Simulation summary

## Ba3SrTaNbO9 in P3m1
HSE results
remark: doubtful: it includes the strain energy of another functional's geometry
enthalpy of mixing ΔH<sub>mix</sub> from the P-3m1 end members Ba<sub>3</sub>SrTa<sub>2</sub>O<sub>9</sub> and Ba<sub>3</sub>SrNb<sub>2</sub>O<sub>9</sub>: -0.199 meV/atom